Calculated properties

r2SCAN+rVV10 gives a rearranged form of amorphous Ta2O5 with OH, after adsorbing 3.1 HF per nm² (1.27 nm² cell) (remark: from a provisional projection; one patch of a glass that a learned potential made) an ICOHP_avg,before of retained O–Ta back bonds for surface O that ends up bonded to 1 added H of -6.59 eV and a final-state average ICOHP of the unbroken back bonds to Ta of surface O atoms having 1 added H neighbors of -4.21 eV.